DFT results

[r2SCAN+rVV10] clean GaN(000-1) surface with gallium adatoms in a (2×2) arrangement, neutral As atom on N's site, 1.05 nm² cell (remark: this method missed its lab check): ΔE_seg, 5th atomic layer → outermost-layer site bearing an adatom (< 0 if favourable) = -2.54 eV, segregation energy E(threefold top-layer site) − E(atomic layer 5) = -2.25 eV, third-atomic-layer segregation energy referenced to the fifth atomic layer (negative if exothermic) = -1.61 eV